Calculations on an O atom (bonded to 1 In, 1 Ga and 2 Zn; to 1 In, 1 Ga and 1 Zn without the defect; 3.05 Å from the defect) at an O vacancy (charge 0; the missing O was bonded to 1 In and 2 Zn; nearest metals Zn at 1.6 Å, In at 1.8 Å, Zn at 2.1 Å, Zn at 3.8 Å and In at 4.0 Å) in low-density a-InGaZnO4 (ρ = 5.24 g/cm³) with HSE06 on r²SCAN geometries (remark: such values missed their lab check; a learned potential made the glass) yield an oxygen-17 quadrupolar coupling C_Q of -4.08 MHz.